Computed values

B3LYP-D4/C-PCM with no outer waters predicts that [MoO2(H2PO4)2(OH)(H2O)]⁻ dissolved in water (distorted octahedral, singlet, ligand bound by 2 phosphoryl O, protonated at phosphoryl O ×4; ligand, in any protonation state: phosphate) has an O–H bond length for the most positively charged H of 0.973 Å, a ZPE of 320.2 kJ mol⁻¹ and a Mo coordination number of 6. LAK gives alpha-Ti in P63/mmc (remark: not checked against measurements; the lattice has imaginary phonons at 295 K in one or more functionals) a total Fermi surface area, summed over both spins of 24.9 Å⁻², an average Fermi velocity of 3.87 ×10⁵ m/s and a density of states at the Fermi level of 0.722 states/(eV atom). DD-RSH-CAM predicts that a S substitutional in cubic diamond (C) has a most positive stable charge of 2 e and a lower limit of the stable charge states of -1 e. transition-state theory with Eckart tunneling on PW6B95-D3(BJ)//ωB97X-D3(BJ) gives the abstraction reaction SiH2Cl2 + H → SiHCl2 + H2 in the gas phase a log₁₀ of the rate coefficient in cm³ molecule⁻¹ s⁻¹ at 100 °C in the high-pressure limit of -11.1, a log₁₀ of the rate coefficient in cm³ molecule⁻¹ s⁻¹ at 200 °C in the high-pressure limit of -10.8, a log₁₀ of the rate coefficient in cm³ molecule⁻¹ s⁻¹ at 300 °C in the high-pressure limit of -10.6 and a log₁₀ of the rate coefficient in cm³ molecule⁻¹ s⁻¹ at 400 °C in the high-pressure limit of -10.5. DFT (r2SCAN) predicts that a stack of Al2O3 on Ga-terminated GaAs(001) (interface 1, the upper cation-terminated (001) face of GaAs against Al2O3) (remark: one small model of the interface; the same calculation in HSE06 missed its lab check) has a VBO, GaAs relative to a-Al2O3, Ev(GaAs) − Ev(a-Al2O3) of 2.14 eV and an electron barrier height from the GaAs CBM to the amorphous Al2O3 CBM of 1.38 eV. r²SCAN+rVV10 predicts that Cl2 adsorbed on α-cristobalite SiO2(101) with 4.9 single silanols per nm² (coverage 0.61 per nm², intact) has a net QTAIM charge of the adsorbate of -0.02 e and a vacuum-level change caused by the adsorbate of -0.08 eV. RPBE//rev-vdW-DF2 gives the reaction CHC* → CH* + C* on Si-terminated C54-TiSi2(111) (remark: not checked against measurements; the surface itself rearranges) a ΔEr (each adsorbed species calculated separately) of -0.24 eV. r²SCAN-D4//ωB97X-D3(BJ) gives the gas-phase dissociative electron attachment e⁻ + SiHMe(OEt)2 → SiH(OEt)2 + CH3⁻ (remark: not checked against measurements) a 0 K thermochemical threshold energy of 3.84 eV. DFT (r2SCAN) gives Cu in Fm-3m (in shear on (110) along [001], other stresses relaxed) (remark: this method missed its lab check; in r2SCAN an instability sets in before the peak) an ideal shear strength (first maximum of the true stress) of 16.4 GPa and a theoretical strength as a fraction of the shear modulus (τth/μ) of 0.178. B3LYP-D4/C-PCM predicts that the second intermediate in the aqueous cleavage of the Si-O bond of Si(OH)F2-OH by F⁻ (3 further explicit waters, etchant at 1 mol/L, associative path; at this point: adduct) has a length of the Si–O bond to the leaving group of 1.743 Å. LAK + Boltzmann transport with a constant mean free path gives face-centered cubic Ba (r2SCAN structure) (remark: the same calculation in r2SCAN missed its lab check; the lattice has imaginary phonons at 295 K in one or more functionals) a nH(295 K) from the magnitude of the mean Hall coefficient of 0.0784 ×10²² cm⁻³ and a Hall mobility at 295 K normalized to a 1 nm mean free path of 10.6 cm2/V·s. r²SCAN+rVV10 predicts that HCOOH adsorbed on AlN(0001), with NH2 on three in four of the top Al atoms and NH3 on the rest (coverage 1.00 per nm², intact) (remark: not checked against measurements; the slab has an unscreened polarization field; at best metastable, as a reacted form is lower in r2SCAN+rVV10) has an Ead (negative values indicate attraction to the surface) of -0.64 eV. DD-RSH-CAM gives a H interstitial defect in ferroelectric LiNbO3 (remark: a lower state may be missing; not checked against measurements) a most positive stable charge of 1 e. r²SCAN+rVV10 gives the etch step (*Ge)2(*GeBr)GeBr + HBr(g) → (*Ge)2GeBr2 + *GeHBr (HBr breaking the Ge-Ge dimer bond) on Ge(100)-2×1 with the dangling bond of every dimer atom saturated by one Br (1.28 nm² cell) (remark: its k-points omit Γ, so the gap may be too wide) a vacuum-referenced highest occupied eigenvalue of the slab prior to the step of -6.04 eV and a lowest unoccupied orbital energy of the initial slab on the absolute vacuum scale of -4.78 eV. r²SCAN+rVV10 predicts that wurtzite AlN with 16.7% Cr on the cation sublattice (stress-free, one quasi-random Al40Cr8N48 cell, single domain) (remark: not checked against measurements; the gap is narrow, which makes responses unsure) has an e33 of 1.65 C/m2, an e31 of -0.50 C/m2, an e15 of -0.16 C/m2 and an effective piezoelectric stress coefficient e31,f of a clamped film of -1.28 C/m2. r²SCAN-D4//ωB97X-D3(BJ) predicts that the gas-phase DEA pathway of Ir(OH)3 with Ir(OH)2⁻ as the ionic fragment and OH as the neutral fragment (remark: not checked against measurements) has a 0 K thermochemical threshold energy of 1.58 eV. DFT (r2SCAN) gives non-defect O atom near the interface of a-InGa3Zn2O8 with an a-HfO2 overlayer (4.1 Å into the amorphous InGa3Zn2O8 from interface 1, total charge +1, reaction: O-H → H on another O, sought towards the channel's middle) (remark: one path at one site in one model; not checked against measurements) a forward energy barrier of 0.28 eV, a barrier height for the reverse reaction of 0.10 eV and an EFS − EIS of 0.18 eV. transition-state theory on RPBE with r²SCAN+rVV10's prefactor gives an isolated Co adatom on the bare TiC(100) surface (remark: the same calculation in r2SCAN+rVV10 missed its lab check on barriers) a surface-diffusion hop rate per path, lowest-barrier direction, 25 °C of 5.3e+08 s⁻¹, a surface-diffusion hop rate per path, lowest-barrier direction, 100 °C of 3.3e+09 s⁻¹, a surface-diffusion hop rate per path, lowest-barrier direction, 250 °C of 2.6e+10 s⁻¹ and a surface-diffusion hop rate per path, lowest-barrier direction, 400 °C of 8.2e+10 s⁻¹. HISS predicts that Ge on Zr's site in monoclinic ZrO2 in P21/c (net spin 1 μB at charge -1 and 0 μB at charge -2) (remark: one charge is never the lowest (negative U); such values missed their lab check) has a Franck–Condon relaxation energy in charge state -1 after a vertical transition from charge state -2 of 1.29 eV, a Huang–Rhys factor in charge state -1, starting from the geometry of charge state -2 of 23, an accepting-mode phonon energy ħΩ for charge state -1, along the -1/-2 configuration coordinate of 52 meV, a Franck–Condon relaxation energy in charge state -2 after a vertical transition from charge state -1 of 1.24 eV, a Huang–Rhys factor in charge state -2, starting from the geometry of charge state -1 of 24 and an accepting-mode phonon energy ħΩ for charge state -2, along the -1/-2 configuration coordinate of 47 meV. r²SCAN+rVV10 predicts that a surface W atom (bonded to 10 W, and to F of the adsorbate; level with the adsorbate-free surface's top heavy atom; one of 4 alike) beside reacted XeF2 (split into Xe (on W) and 2 × F (on W)) on adsorbate-free W(110) (coverage 0.88 per nm²) (remark: other products may be lower) has a shortest W–W bond length of 2.67 Å, a W-W bond length (max) of 3.33 Å and an interatomic distance of the W-F bond (substrate to adsorbate) of 2.12 Å. ωB97M-V//ωB97X-D3(BJ) gives Cl-atom loss on electron ionization of gaseous MnCl(CO) (products: Mn(CO)⁺ + Cl + 2 e⁻) (remark: not checked against measurements) a 0 K thermochemical threshold energy of 11.04 eV. r²SCAN+rVV10 gives a freestanding (011)-oriented HfO2 thin film 8 cation layers thick, cut from the ferroelectric orthorhombic Pca2_1 phase (polar axis c, with 3 × (O replaced by NH) on each face per 37 Å² cell) (remark: not checked against measurements) an effective coordination number CN_eff for cation plane 1, starting from the surface with positive polarization charge of 5.6, an effective coordination number CN_eff for cation plane 2, starting from the surface with positive polarization charge of 6.5, an effective coordination number CN_eff for cation plane 3, starting from the surface with positive polarization charge of 6.7, an effective coordination number CN_eff for cation plane 4, starting from the surface with positive polarization charge of 6.4, an effective coordination number CN_eff for cation plane 5, starting from the surface with positive polarization charge of 6.5 and an effective coordination number CN_eff for cation plane 6, starting from the surface with positive polarization charge of 6.6. ωB97M-V/SMD//B3LYP-D4 with 12 explicit outer waters plus a DLPNO-CCSD(T) correction found without them gives the ligand-exchange equilibrium [NbOF2(OH)2(H2O)]⁻ + HF ⇌ [NbOF3(OH)(H2O)]⁻ + H2O in water (remark: not checked against measurements, and ωB97M-V/SMD's mean absolute error on binding constants is 1.8 log units) a log Keq at 25 °C of 4.2. LAK gives the bismuth iodide Bi4I in C2/m (r2SCAN structure, axes b < c < a) (remark: without dispersion, so weakly bound layers or chains may lie too far apart) an average Fermi velocity of 4.64 ×10⁵ m/s.